crystal  system  functional  remark  result
decomposition of SiCl$_2$* to SiCl* + Cl* over Co/Si-terminated CoSi(100) in the presence of preadsorbed atomic oxygen (10.2 atoms/nm²)  1.17 nm² cell  rev-vdW-DF2  this method missed its lab check on clean surfaces' barriers; the layer has a lower arrangement that the search missed; the saddle has no imaginary mode on a rigid slab; the surface itself rearranges; the layer rearranges into a lower form than its reference; may include a further rebuilding of the surface  energy of the transition state relative to the gas-phase reactant -2.31 eV; energy of the transition state less that on the clean surface, both relative to the gas -0.12 eV
CH$_2$NH* dissociation into CHNH* and H* on the Si-terminated C49-TiSi$_2$(021) surface (a < c < b)  -  rev-vdW-DF2  this method missed its lab check  energy of the transition state relative to the gas-phase reactant -1.13 eV
loss of one H atom from adsorbed Si$_2$H$_6$ to the Ru(0001) surface, leaving SiH$_3$SiH$_2$* and H*, at an oxygen precoverage of 11.8 atoms per nm²  1.02 nm² cell  r2SCAN+rVV10//rev-vdW-DF2  the same calculation in rev-vdW-DF2 missed its lab check on clean surfaces' barriers; any barrier to entering the layer is left out  energy of the transition state relative to the gas-phase reactant -0.72 eV
reaction SiH2Cl2* → SiHCl2* + H* on Si-terminated CoSi2(111) precovered with 6.3 CH2CHCH2 per nm²  1.12 nm² cell  RPBE//rev-vdW-DF2  the surface itself rearranges; the search may have missed a lower arrangement of the layer; the barrier may be too low, as DFT didn't follow the whole path; a lower path may have been missed  energy of the transition state relative to the gas-phase reactant 2.89 eV
SiF$_4$(a) → SiF$_3$(a) + F(a) on the Mo(111) facet  -  RPBE//rev-vdW-DF2  DFT didn't follow the whole path  energy of the transition state relative to the gas-phase reactant 0.32 eV
reaction Al(CH3)3* → Al(CH3)2* + CH3* on Al/Ni-terminated NiAl(110) precovered with 3.2 CH2CHCH2 per nm²  0.94 nm² cell  RPBE//rev-vdW-DF2  the saddle has no imaginary mode on a rigid slab  energy of the transition state relative to the gas-phase reactant 1.45 eV
CO$_2$* → CO* + O* on the Si-terminated TaSi$_2$(10$\bar{1}$2) surface  -  RPBE//rev-vdW-DF2  -  energy of the transition state relative to the gas-phase reactant 0.53 eV
dissociation of adsorbed Al(C$_2$H$_5$)$_3$ into adsorbed Al(C$_2$H$_5$)$_2$ and C$_2$H$_5$ on Cl-precovered, Al-terminated θ-CuAl$_2$(001) (8.2 Cl/nm²)  1.46 nm² cell  rev-vdW-DF2  this method missed its lab check on clean surfaces' barriers; the surface itself rearranges; any barrier to entering the layer is left out  energy of the transition state relative to the gas-phase reactant -0.18 eV